Calculated properties

| Formula | Space group | Case | Method | Cell volume per atom [A^3/atom] |
|---|---|---|---|---|
| CdAg2GeTe2Se2 | No. 5 | - | DFT-LDA | 28.0 |
| MgHgO2 | R-3m | at 4 GPa | MACE-MPA-0 (machine-learned potential) | 13.4 |